monoclinic HfO$_{2}$, H–vacancy complex ($\mathrm{H_{i}}$–$\mathrm{Va_{O}}$), charge -2, spin 1/2, on the O site with 4 Hf at a mean 2.20 Å, about C1 symmetry, nucleus: Hf with 6 O at 2.09 to 2.27 Å, with the most spin / DD-PBE0 on HSE06 geometries (remark: hardly checked against measurements for such a metal; the orbital term is left out, and may be large; the isotropic part lacks core polarization) / Hf-177 isotropic HFCC: -18.3 MHz / axial part (A∥ − A$_{iso}$)/2 of the ¹⁷⁷Hf hyperfine tensor: -5.69 MHz